Computed values

When the etch step *AlBr + *Br → AlBr2(g) (the Al is an adatom, and takes Br from the terrace) on Al(111) with a terrace Br coverage of 0.9 nm⁻² (1.10 nm^2 surface supercell) is calculated with RPBE//r2SCAN+rVV10 (remark: not checked against measurements), the energy change of the surface reaction up to the adsorbed products, without desorption is -0.24 eV.

We ran transition-state theory on optB88-vdW//r2SCAN+rVV10 on the reaction OH* + imidazole → N2C3H3* + H2O on amorphous Al2O3 with 7.2 OH per nm² (1.11 nm² cell, gas at 10 Pa) (remark: not checked against measurements; one patch of a glass that a learned potential made; other bonds change too; the slab has a lower form) and found that its activation energy from the local Arrhenius slope for gaseous product desorption at 250 °C is 0.85 eV and its log10 of the desorption rate constant of the gaseous product in s⁻¹ at 250 °C is 8.2.

We ran r2SCAN ΔSCF on r2SCAN+rVV10 geometries on a Si atom (in SiH3; bonded to 3 H, and to N of the surface) of reacted SiH4 (split into SiH3 (on N) and H (on Al)) on bare (10-10) face of AlN (surface coverage 1.08 nm⁻²) (remark: not checked against measurements; other products may be lower) and found that its Si 2p3/2 chemical shift referenced to the silicon atom bonded to 4 H in the free SiH4 molecule is -0.80 eV, its Si 2p3/2 BE shift, initial-state part (reference: Si bonded to 4 H in gas-phase SiH4) is 1.05 eV and its screening term in ΔEB(Si 2p3/2) relative to Si bound to 4 H in SiH4(g) is -1.85 eV.

We ran PBEsol ΔSCF on HSE06 geometries on a Si atom (bonded to 1 Si at 2.33 Å and 3 Ge at 2.41 to 2.42 Å; 2.4 Å into the Si0.25Ge0.75 from the interface) in a stack of SiO2/relaxed Si0.25Ge0.75(001) (remark: atoms' shifts narrowly missed their lab check; one small model of the interface; the alloy is an ordered stand-in; the frozen core made Si's shifts 12% too large in test molecules) and found that its Si 2p core-electron binding energy shift (ΔCEBE), with the Si0.25Ge0.75 interior average set to zero is -0.02 eV, its Si 2p core-level shift in the initial-state approximation, referenced to the mean line inside the Si0.25Ge0.75 is -0.08 eV and its final-state part of the Si 2p CLS (vs. Si0.25Ge0.75 interior mean) is 0.06 eV.

When near-interfacial V_O in an amorphous Al2O3/In3GaZn2O8 bilayer, both layers amorphous (z = 6.7 Å into amorphous In3GaZn2O8, with z = 0 at interface 2) is calculated with HISS (remark: one site in one model; shallow levels aren't counted; the defect moves or rebonds away from this site; a lower structure may be missing), the most stable charge state over the full EF range of the a-In3GaZn2O8 bandgap is 2 e.

We ran transition-state theory on ωB97M(2)//PBE0-D3(BJ) on the gas-phase reaction AsH2(SH) → AsH + H2S (remark: not checked against measurements; the products need a change of spin) and found that its log10 k_uni (s⁻¹) in the high-pressure limit at 200 °C is -8.8, its log10 k_uni (s⁻¹) in the high-pressure limit at 300 °C is -4.9 and its log10 k_uni (s⁻¹) in the high-pressure limit at 400 °C is -2.1.

We ran HSE on the N_C-V_C complex in 4H-SiC (most stable geometry for each charge state) (remark: its two charges lie on unlike sites or axes; a charge isn't stable at this strain; not checked against measurements) and found that its ε(+1/0) − E_VBM at +2% biaxial (001) strain is 2.038 eV.

When Sc_Ga in wurtzite GaN (isotropic average, with 1e20 neutral defects per cm³) is calculated with HSE06 (partly with r2SCAN force constants) + T-matrix and Boltzmann transport (remark: the same calculation in r2SCAN missed its lab check; from a small supercell, whose images affect the defect strongly), the relative reduction in κph (300 K) is 26 % and the thermal resistivity increment ΔW (300 K) is 1.5 m K/kW.

When the aqueous oxidation of the Si-Si bond of SiH(GeH3)(SiH3)-SiH3 (a cluster model of SiGe) by HO2⁻ (3 further explicit waters, etchant at 1 mol/L, multistep oxidation) is calculated with ωB97M-V/SMD//B3LYP-D4 (remark: this method missed its lab check), the G(reactant complex) − G(separated reactants) at 25 °C is 26.1 kJ mol⁻¹, the free energy of the intermediate before bond cleavage with respect to the isolated reactants at 25 °C is 15.2 kJ mol⁻¹, the TS2 free energy at 25 °C referenced to infinitely separated reactants (Si-O bond making, Si-Si and O-O bond breaking) is 48.1 kJ mol⁻¹ and the Gibbs energy ΔG of the post-reactive complex relative to the reactants at infinite separation (25 °C) is -481.5 kJ mol⁻¹.

When wurtzite AlN with Mg on 12.5% of the cation sites and Sn on 12.5% of the cation sites (stress-free, one quasi-random Al36Mg6Sn6N48 cell, single domain) is calculated with r²SCAN (remark: not checked against measurements), the piezoelectric tensor component e33 is 1.57 C m⁻², the piezoelectric tensor component e31 is -0.62 C m⁻², the piezoelectric tensor component e15 is -0.34 C m⁻² and the effective thin-film piezoelectric coefficient e31,f is -1.12 C m⁻².

We ran optB88-vdW//r2SCAN+rVV10 on the reaction Mo(cht)(CO)3 → Mo(cht)(CO)2* + CO* (Mo(cht)(CO)3 = tricarbonyl(cycloheptatriene)molybdenum) at a full inhibitor layer of butanethiol (bound by BuSH → C4H9S* + ½ H2; 5.9 per nm²), less one molecule per cell, on clean Mo(110) (simulation cell cross-section 1.54 nm²) (remark: not checked against measurements; a spectator ligand has slipped on or left its metal; other bonds change too; the inhibitors move aside, over an unknown barrier) and found that its reaction energy to the adsorbed products, relative to the separated reactants is -0.18 eV.

When a hydroxyl's O at interstitial H (charge +1) in underdense amorphous InGaZnO4 of density 4.75 g/cm³ is calculated with r2SCAN ΔSCF (remark: a learned potential made the glass; some sites aren't minima in HSE06; some sites include a lasting rearrangement of the glass), the O 1s ΔBE spread (1σ over 32 sites) is 0.32 eV.

When the aqueous conversion of [Cu(H2PO4)(H2O)5]⁺ (octahedral, doublet, ligand bound by 1 phosphoryl O, protonated at phosphoryl O ×2) to [Cu(H2PO4)(H2O)4]⁺ (square pyramidal, doublet, ligand bound by 1 phosphoryl O, protonated at phosphoryl O ×2) (balanced by liquid water; ligand, in any protonation state: phosphate) is calculated with PBE0-D3(BJ)/SMD//B3LYP-D4 with no outer waters (remark: not checked against measurements), the standard Gibbs energy difference (products − reactants) at 25 °C is -4.1 kJ mol⁻¹.

We ran ωB97M-V//ωB97X-D3(BJ) on gaseous Mn(CO)4 (name: tetracarbonylmanganese) (remark: a ground state's spin is unsure) and found that its Eel(quartet) − Eel(doublet) is 0.08 eV.

We ran r2SCAN on r2SCAN+rVV10 geometries on 2H-WS2 (P63/mmc) substitutionally doped with phosphorus to 7.7×10²⁰ cm⁻³ (2.08% of the sulfur sites) (bulk layered structure, periodically repeated neutral impurities, r2SCAN+rVV10 lattice of the pure host, spin-orbit coupling not included) (remark: not checked against measurements) and found that its Fermi-surface band velocity as a fraction of the undoped band's, corrected for folding by the dopant superlattice is 0.96, its retained spectral weight (unfolded band, Fermi surface) is 84 %, its P-projected weight of the band at EF is 6.1 % and its host band weight on the substitution site before doping (at the Fermi surface) is 0.7 %.

When tetrakis(dimethylamido)hafnium adsorbed on TiN(111) terminated by a full O overlayer where the next N plane would sit, with one H per three O (simulation cell cross-section 0.93 nm²) is calculated with transition-state theory on r2SCAN+rVV10 (remark: not checked against measurements; a lower, reacted state exists), the Ea(molecular desorption, 250 °C) in the Arrhenius rate law is 0.55 eV, the lg(A/s⁻¹) for desorption of the undissociated molecule, T = 250 °C is 18.2, the lg(k_des/s⁻¹), molecular desorption, T = 150 °C is 11.6 and the lg(k_des/s⁻¹), molecular desorption, T = 250 °C is 12.9.